Crystal	Symmetry	System	Theory	Result
orthorhombic Ba₄NaSb₃	Pnma, orthorhombic	-	HSE06	calculated least direct gap 0.91 eV; calculated band gap with spin-orbit coupling 0.73 eV
monoclinic ScClF₂	C2/m, monoclinic	(1 0 0) face	HSE06, as a correction to r2SCAN+rVV10	ionisation energy by HSE06 9.17 eV; electron affinity by HSE06 at the most stable face 3.41 eV